formula  symmetry  case  method  remark  surface energy [J/m²]  experiment
tetragonal ZnCoTi2  No. 123  (110)-oriented surface, 8.5 Å film  PET-OMat-S (machine-learned potential)  -  1.62  -
rhombohedral Bi2AuSb  No. 166  (10-10)-oriented surface, 3.7 Å film  DFT (r2SCAN)  -  0.36  -
TlGeSbBr6  P312  (11-20) surface, 3.6 Å film  N12  doubtful: it includes the strain energy of another functional's geometry  0.05  -
hexagonal Y2O3  No. 164  (10-11)-oriented surface, 16.6 Å film  DFT-PBEsol  -  1.98  Y2O3 (cubic, Ia-3): mean surface energy = 1.66 J/m² (surface enthalpy)